Computed values

- radium manganese oxide (RaMn₂O₃) in C2/m, Cr_{Mn}, 1 out of 12: DFT (PBEsol) net spin magnetic moment per cell 1 μ_B, maximum site-projected spin moment 3.865 μ_B
- barium scandium oxide (Ba₂Sc₂O₅) in Cm, F_{O} (4-fold site), 1 out of 20: MS0 net spin magnetic moment per cell 1 μ_B, maximum site-projected spin moment 0.122 μ_B
- breyite (CaSiO₃), Na_{Ca} (site 3 of 3), 1 out of 6: DFT (r2SCAN) net spin magnetic moment per cell 1 μ_B, maximum site-projected spin moment 0.405 μ_B
- Cs₂MgFeC₆N₆ in Fm3̄m, Ga_{C}, 1 out of 12: DFT (PBEsol) (remark: doubtful: the cell isn't fully relaxed) net spin magnetic moment per cell 1 μ_B, maximum site-projected spin moment 0.522 μ_B
- aluminum nitride (AlN), Nb_{Al}, 1 out of 24: DFT (LDA) net spin magnetic moment per cell 1.998 μ_B
- CdAl₄Sb₄S in R3m, Se_{Sb} (site 3 of 4), 1 out of 16: DFT (r2SCAN) (remark: doubtful: the moment doesn't fit the electron count, so bands are partly filled on this k-mesh) net spin magnetic moment per cell 0.557 μ_B, maximum site-projected spin moment 0.034 μ_B
- ScAgH₄Cr₂O₁₀ in P1̄, V_{O}⁰ (site 3 of 5), 36-site supercell: DFT (r2SCAN) net spin magnetic moment per cell 2 μ_B
- intermetallic Sc₄NiIn₃ in P4/mmm, Pb_{In} (site 1 of 2), 1 out of 12: r2SCAN+rVV10 (remark: doubtful) net spin magnetic moment per cell 4.53 μ_B
- wolframite-type NiMoO₄, Ti_{Mo}, 1 out of 8: r2SCAN+rVV10 (remark: not the ground state) net spin magnetic moment per cell 14 μ_B, maximum site-projected spin moment 1.601 μ_B
- KCaAs in P4/nmm, neutral As vacancy, 24-atom cell: DFT (r2SCAN) net spin magnetic moment per cell 1 μ_B, maximum site-projected spin moment 0.037 μ_B
- Mg₂SiO₄ in P3̄m1, Zn_{Si}, 1 out of 6: DFT (r2SCAN) net spin magnetic moment per cell 2 μ_B, maximum site-projected spin moment 0.483 μ_B
- magnesium tin oxide (MgSn₃O₄), V_{Sn}⁰ (site 1 of 2) in a sheet, 32-site supercell: SCAN+rVV10 net spin magnetic moment per cell 2 μ_B, maximum site-projected spin moment 0.267 μ_B
- lithium zinc gallium oxide (LiZn₂GaO₄) in I4̄2m, Li_{Zn}⁰, 32-site supercell: MS0 (remark: doubtful: the moment doesn't fit the electron count, so bands are partly filled on this k-mesh) net spin magnetic moment per cell 0.542 μ_B, maximum site-projected spin moment 0.075 μ_B
- tungsten tin sulfide (WSnS₄) in P3̄m1, S_{W}⁰, 48-site supercell: rVV10 (remark: doubtful) net spin magnetic moment per cell 0.166 μ_B, maximum site-projected spin moment 0.017 μ_B
- AgBC₄N₄ in P4̄3m, Zn_{Ag}, dopant: Zn, 25%: DFT (PBEsol) net spin magnetic moment per cell 1 μ_B, maximum site-projected spin moment 0.029 μ_B
- Pb₃TeO₄I₂ in C2, I_{Pb}⁰ (site 2 of 3), 30-site supercell: DFT (PBEsol) (remark: doubtful: the moment doesn't fit the electron count, so bands are partly filled on this k-mesh) net spin magnetic moment per cell 0.668 μ_B, maximum site-projected spin moment 0.183 μ_B
- LuScTa2O8 in P2, Zr substituting for Ta (site 2 of 2), 1 in 4: DFT (r2SCAN) net spin magnetic moment per cell 1 μ_B, maximum site-projected spin moment 0.136 μ_B
- sodium carbide (NaC) in Immm, Ba_{Na}, 1 out of 16: DFT (PBEsol) (remark: doubtful: the moment doesn't fit the electron count, so bands are partly filled on this k-mesh) net spin magnetic moment per cell 0.555 μ_B, maximum site-projected spin moment 0.032 μ_B
- Ga₆Al₂NP₇ in Cm, Alᵢ⁰, 48-site supercell: DFT (LDA) (remark: doubtful) net spin magnetic moment per cell 0.000 μ_B, maximum site-projected spin moment 0.000 μ_B
- barium beryllium nitride (BaBe₂N₂) in I4/mcm, Nᵢ⁰, 30-site supercell: PBEsol+SOC net spin magnetic moment per cell 0.999 μ_B, maximum site-projected spin moment 0.269 μ_B, maximum absolute site-resolved orbital moment m_orb 0.000 μ_B
- silver copper tantalum telluride (Ag₂CuTaTe₄) in P4̄2m, Zn_{Cu}, 1 out of 4: DFT (PBEsol) (remark: doubtful) net spin magnetic moment per cell 0.092 μ_B, maximum site-projected spin moment 0.027 μ_B
- cesium strontium magnesium bromide (Cs₂SrMgBr₆) in Fm3̄m, La_{Sr}, dopant: La, 14.3%: DFT (PBEsol) (remark: doubtful: the moment doesn't fit the electron count, so bands are partly filled on this k-mesh) net spin magnetic moment per cell 0.750 μ_B, maximum site-projected spin moment 0.354 μ_B
- strontium osmium hydride (Sr₂OsH₆) in Fm3̄m, Osᵢ⁰, 72-site supercell: MGGAC net spin magnetic moment per cell 1.992 μ_B, maximum site-projected spin moment 1.144 μ_B
- MgSiO3 in Imm2, neutral Mg-on-Si antisite (site 1 of 2), 30-atom cell: DFT (LDA) (remark: doubtful: the moment doesn't fit the electron count, so bands are partly filled on this k-mesh) net spin magnetic moment per cell 1.148 μ_B, maximum site-projected spin moment 0.197 μ_B
- calcium aluminum oxide (Ca₂Al₂O₅) in Fmmm, Ge_{Al} (4-fold site), 1 out of 8: r2SCAN+rVV10 net spin magnetic moment per cell 1 μ_B, maximum site-projected spin moment 0.183 μ_B
- magnesium zinc tungsten oxide (Mg₂ZnWO₆) in R3, Ag_{Mg} (site 2 of 2), 1 out of 8: DFT (r2SCAN) net spin magnetic moment per cell 1 μ_B, maximum site-projected spin moment 0.438 μ_B
- Sr8AuAs5 in I-4, neutral Au-on-As antisite (site 1 of 2), 28-atom cell: TM (remark: doubtful: the moment doesn't fit the electron count, so bands are partly filled on this k-mesh) net spin magnetic moment per cell 1.417 μ_B, maximum site-projected spin moment 0.043 μ_B
- rubidium aluminum sulfide (RbAlS₂) in Ama2, I_{S} (5-fold site), 1 out of 16: r2SCAN+D3(BJ) (remark: doubtful: it relaxed to a cell whose proportions differ from the given one's by over 8%) net spin magnetic moment per cell 1 μ_B, maximum site-projected spin moment 0.136 μ_B
- TeO₃, N_{O} in a sheet, 1 out of 24: PBEsol+SOC net spin magnetic moment per cell 1 μ_B, maximum site-projected spin moment 0.613 μ_B, maximum absolute site-resolved orbital moment m_orb 0.004 μ_B
- Nb3Mn5Co3Al in P3m1, neutral Al-on-Nb antisite (next to 3 Al, 6 Co, 6 Mn and 1 Nb), 36-atom cell: DFT (PBEsol) (remark: doubtful) net spin magnetic moment per cell 2.73 μ_B
- intermetallic FeGa₃ in P4₂/mnm, Bi_{Fe}, 1 out of 8: TASK (remark: doubtful: the moment doesn't fit the electron count, so bands are partly filled on this k-mesh) net spin magnetic moment per cell 8.15 μ_B, maximum site-projected spin moment 2.156 μ_B
- Rb2NiF4 in I4/mmm, Cu substituting for Ni, 1 in 4: DFT (r2SCAN) net spin magnetic moment per cell 1 μ_B, maximum site-projected spin moment 1.724 μ_B